Sc2InAlGaN5 (Imm2) by SevenNet-0 (machine-learned potential) (remark: doubtful: the cell and its end members may not have kept one structure) -> energy of mixing from Sc2InAl2N5 and Sc2InGa2N5 in the Imm2 structure 6.052 meV/atom